DFT results

B2GP-PLYP-D3(BJ)//ωB97X-D3(BJ) predicts that the gas-phase reaction e + MnH(CO) → CO⁺ + MnH + 2e (remark: not checked against measurements; spin-contaminated; a ground state's spin is unsure) has a thermochemical reaction threshold ΔE(0 K) of 14.47 eV.